1. Cu3CdAs4 (I-42m), (001) surface: r2SCAN+rVV10 (remark: perhaps lowered by a distortion) surface formation energy 0.30 J/m2
2. Mo4CP2 (Pbam), (130) surface: r²SCAN surface formation energy 1.88 J/m2
3. Mg2FeRuO6 (R3), (10-17) surface: r2SCAN+U (remark: may be polar) surface formation energy 1.40 J/m2
4. Fe7Al (R-3m), (10-11) surface: r²SCAN surface formation energy 2.12 J/m2
5. Li3PO4 (I-42m), (112) surface: r²SCAN surface formation energy 0.96 J/m2
6. LiCdBi (Pnma), (210) surface: r2SCAN+rVV10 surface formation energy 0.45 J/m2
7. Li2Fe2Ru2O9 (P-3c1), (10-10) surface: r²SCAN surface formation energy 1.07 J/m2
8. MgVSiO4 (Pnma), (100) surface: r²SCAN surface formation energy 1.24 J/m2
9. Cr2FeP3 (P21/c), (11-1) surface: r²SCAN surface formation energy 1.37 J/m2
10. Cs4(CN)I3 (Cm), (201) surface: r²SCAN surface formation energy 0.15 J/m2
11. Pt8ReO4(PO4)(SO4)6 (P-4), (100) surface: r²SCAN (remark: may be polar) surface formation energy 0.62 J/m2
12. ZrTa2N2 (P63/mmc), (10-10) surface: PBEsol surface formation energy 2.37 J/m2
13. Ca2C2Te (R-3m), (10-14) surface: r²SCAN surface formation energy 0.17 J/m2
14. bismuth tantalate (Pnna), (010) surface: r²SCAN (remark: may be polar) surface formation energy 1.56 J/m2
15. NbMnFeAl (F-43m), (210) surface: r²SCAN surface formation energy 2.22 J/m2
16. gold(I) iodide (P42/ncm), (101) surface: r²SCAN surface formation energy 0.12 J/m2
17. (ClF6)(BF4) (P4/n), (111) surface: r²SCAN surface formation energy 0.08 J/m2
18. WFe5P3 (Amm2), (122) surface: r²SCAN surface formation energy 1.53 J/m2
19. SrLaAlTiO6 (F-43m), (100) surface: r²SCAN (remark: may be polar) surface formation energy 1.57 J/m2
20. FrRb2As (Fm-3m), (311) surface: r²SCAN surface formation energy 0.14 J/m2
21. NaInS2 (P-4m2), (112) surface: r²SCAN surface formation energy 0.47 J/m2
22. LaMn2SiC (Cmcm), (010) surface: r²SCAN surface formation energy 1.52 J/m2
23. V6InSb (Pm-3), (201) surface: r²SCAN surface formation energy 1.99 J/m2
24. Cs2CaTe2 (Ibam), (010) surface: r²SCAN surface formation energy 0.13 J/m2